Task: estimate the r2SCAN+rVV10 result for the (001) Ru₂YSi₂ surface [No. 139].
Answer: work function φ 2.48 eV

Task: estimate the r²SCAN result for the (150) surface of BaSn4 [Cmcm].
Answer: work function φ 3.36 eV

Q: What does GGA-PBEsol give for the (011̄3) Sc₃As₂Te surface [No. 164]?
A: The work function φ is 3.93 eV.

Task: estimate the r²SCAN result for the (001) Os₂CoAs₄P₂ surface [No. 2] (no spin).
Answer: work function φ 5.00 eV

Q: What does r²SCAN give for the (311) Be₂W surface [No. 227]?
A: The work function φ is 4.51 eV.

Task: estimate the r2SCAN+rVV10 result for the (112̄0) SnAl₂GaKP₄ surface [No. 160].
Answer: work function φ 4.41 eV

Q: What does r²SCAN give for the (520) PtCaSi surface [No. 198]?
A: The work function φ is 3.85 eV.

Q: What does r2SCAN+rVV10 give for the (4-3-11) surface of PtGe2S2 [R-3]?
A: The work function φ is 4.79 eV.

Task: estimate the r²SCAN result for the (312) RhNb₁₂Ge₃ surface [No. 202].
Answer: work function φ 3.89 eV

Q: What does r²SCAN give for the (031) surface of WPt2 [Immm]?
A: The work function φ is 5.26 eV.

Task: estimate the r²SCAN result for the (0001) NbLiB₄ surface [No. 191].
Answer: work function φ 2.58 eV

Task: estimate the r2SCAN+rVV10 result for the (110) surface of SbBr4 [P-43m].
Answer: work function φ 6.06 eV

Q: What does r²SCAN give for the (110) BeMnB₃ surface [No. 11] (no spin)?
A: The work function φ is 4.82 eV.

Q: What does r²SCAN give for the (011̄2) RhCuTe₂ surface [No. 164]?
A: The work function φ is 4.69 eV.

Q: What does r²SCAN give for the (109) In₂Cd₂Pd₅ surface [No. 139]?
A: The work function φ is 4.48 eV.

Task: estimate the r²SCAN result for the (101̄1) WB surface [No. 194].
Answer: work function φ 4.89 eV

Q: What does r²SCAN give for the (101) RuHoGe surface [No. 62]?
A: The work function φ is 3.13 eV.

Task: estimate the r²SCAN result for the (001) surface of TiV3O [P4/nmm].
Answer: work function φ 3.81 eV

Q: What does r²SCAN give for the (011) Ta₃Ge surface [No. 62]?
A: The work function φ is 4.14 eV.

Task: estimate the GGA-PBEsol result for the (100) In₃Li₂Ge₃ surface [No. 44].
Answer: work function φ 4.34 eV

Q: What does GGA-PBEsol give for the (011̄5) Hf₆AlN₄ surface [No. 166]?
A: The work function φ is 3.50 eV.

Task: estimate the r²SCAN result for the (103) Ru₄Zr₂ScEr surface [No. 123].
Answer: work function φ 3.85 eV

Q: What does r2SCAN+rVV10 give for the (150) C49 TiSi₂ surface [No. 63]?
A: The work function φ is 4.51 eV.
Measurements on TiSi2 (Fddd) find a work function of 4 eV.

Task: estimate the r²SCAN result for the (010) Pd₄Ba₅S surface [No. 71].
Answer: work function φ 2.03 eV